Simulation summary

reaction Mo((CH3)3CN)2(N(CH3)2)2* + H* → Mo((CH3)3CN)2(N(CH3)2)* + HN(CH3)2* on Mo/Si-terminated tetragonal MoSi2(110)
functional: optB88-vdW//rev-vdW-DF2
remark: the same calculation in rev-vdW-DF2 missed its lab check
activation barrier from reactants adsorbed at infinite separation: 1.13 eV

reaction MoH2Cp2* + O* → MoH2(cyclo[CCHCHCHCH])(Cp)* + OH* on Mo(321) precovered with 10.8 O per nm², supercell area of 1.67 nm²
functional: rev-vdW-DF2
remark: this method missed its lab check on clean surfaces' barriers; an adsorbate's ring lies on the surface, and has nearly left its metal; an adsorbed state may be short-lived; it may split as it lands; the barrier may be far too high, as the path may not begin at the reactant's lowest pose
activation barrier from reactants adsorbed at infinite separation: 2.05 eV